Calculations on the Zr-O pair (Zr_Si–O_i) in α-quartz O2Si (charge -2) with r2SCAN (remark: such values missed their lab check) yield an initial-state O 1s BE shift vs. pristine bulk (one atom, 3.6 Å from defect center) of -1.26 eV, an oxygen 1s initial-state core-level shift (CLS) in binding energy with respect to the pristine crystal, for the one atom with the lower value among 2 inequivalent types 3.8 Å from the center of the defect of -2.79 eV, an O 1s BE shift vs. defect-free bulk in the initial-state approximation (single atom 3.8 Å from the defect centre, higher-valued of 2 environments at this distance) of -2.28 eV, an initial-state O 1s BE shift vs. pristine bulk (one atom, 4.0 Å from defect center) of -2.16 eV, an initial-state O 1s BE shift vs. pristine bulk (one atom, 4.7 Å from defect center) of -2.18 eV and an initial-state O 1s BE shift vs. pristine bulk (one atom, 4.8 Å from defect center) of -1.41 eV.
Calculations on Sn on Hf's site next to interstitial O in monoclinic HfO2 [P21/c] (charge +2) with r2SCAN (remark: such values missed their lab check) yield an O 1s binding-energy shift from the defect-free crystal in the initial-state approximation (average of 2 atoms 3.0 Å from the defect center) of 0.31 eV, an initial-state O 1s BE shift vs. pristine bulk (one atom, 3.1 Å from defect center) of 0.57 eV, an initial-state O 1s BE shift vs. pristine bulk (one atom, 3.2 Å from defect center) of 0.45 eV, an initial-state O 1s BE shift vs. pristine bulk (one atom, 3.3 Å from defect center) of 0.36 eV, an initial-state O 1s BE shift vs. pristine bulk (one atom, 3.6 Å from defect center) of 0.63 eV and an initial-state O 1s BE shift vs. pristine bulk (one atom, 3.8 Å from defect center) of 0.50 eV.